Simulation summary

| Compound | Symmetry | Case | Functional | Remark | ΔHf [eV per atom] |
|---|---|---|---|---|---|
| tetragonal TiNb₂C₂ | #127 | - | PBEsol | - | -0.5 |
| orthorhombic AgFeSnSe₄ | #74 | - | r²SCAN | - | -0.3 |
| trigonal ZrPt₂SSe₅ | #156 | - | r²SCAN | doubtful: it includes the strain energy of another functional's geometry | -0.8 |
| trigonal CdHfF₆ | #143 | - | BEEF-vdW | doubtful: it includes the strain energy of another functional's geometry | -3.3 |
| tetragonal FeNi₅Al | #123 | - | PBEsol | not the ground state | 0.0 |
| ReMoP2 | P63/mmc | - | LDA | - | -0.5 |
| Fe3GaCd2 | P4/mmm | - | r²SCAN | - | 0.2 |
| tetragonal Fe₄IrCoSi₂ | #115 | - | r²SCAN | - | -0.3 |
| monoclinic CuAg₂O | #12 | - | PBEsol | - | -0.1 |
| trigonal Nb₃Si₅C₈ | #156 | - | PET-OMAD-S (machine-learned potential) | - | 0.0 |
| monoclinic Ca₄In₄AsP₃ | #6 | - | PET-OMAD-S (machine-learned potential) | - | -0.7 |
| monoclinic Mg₂Zn₂CdSe₄Te | #8 | Cm ordering, 47% unlike pairs | PET-OMAD-S (machine-learned potential) | - | -0.8 |
| cubic Cs₂NaIrO₆ | #225 | - | LDA | doubtful: it includes the strain energy of another functional's geometry | -1.3 |
| orthorhombic MgNi₂O₃ | #65 | - | SCAN+rVV10 | doubtful: it includes the strain energy of another functional's geometry | -1.5 |
| Ru3Ni2Al5 | P2/m | - | LDA | doubtful: it includes the strain energy of another functional's geometry | -0.7 |
| cubic Fe₃IrN | #221 | - | HSE06 | doubtful: it includes the strain energy of another functional's geometry | 0.0 |
| triclinic NbCrPt₁₄ | #2 | - | r²SCAN | - | -0.3 |
| ZrCo6P4 | P-6m2 | - | r²SCAN | - | -0.7 |
| tetragonal Rh₂CoGe | #139 | - | PBEsol | - | -0.3 |
| TiFePb | P63/mmc | - | r²SCAN | not the ground state; doubtful: it includes the strain energy of another functional's geometry | 0.2 |
| La6MoO12 | R-3 | - | MS1 | - | -3.3 |
| hexagonal BaPt₂Ge | #194 | - | LDA | doubtful: it includes the strain energy of another functional's geometry | -0.7 |
| orthorhombic Zr₂VRh₃ | #71 | - | PBEsol | - | -0.6 |
| monoclinic GaSbAl₄N₂P₄ | #8 | - | HSE06 | - | -0.5 |
| trigonal Ag₂SnSTe₂ | #156 | - | r²SCAN | - | -0.1 |
| MgLa3O | Pm-3m | - | MACE-MPA-0 (machine-learned potential) | - | -1.2 |
| MoNi2Cu | I4/mmm | - | RPA@r2SCAN | - | 0.1 |
| rhombohedral Pd₂NiIn₄ | #166 | - | r2SCAN+rVV10 | - | -0.3 |
| tetragonal MgMnRu₄Ga₂ | #123 | - | r2SCAN+rVV10 | doubtful | -0.2 |
| rhombohedral chromium silicon tritelluride | #148 | - | rev-vdW-DF2 | - | -0.1 |
| tetragonal NbVAu₈Ag₂ | #123 | - | LDA | doubtful: it includes the strain energy of another functional's geometry | -0.1 |
| triclinic SnTiS₂Se₂ | #2 | - | LDA | doubtful: it includes the strain energy of another functional's geometry | -0.8 |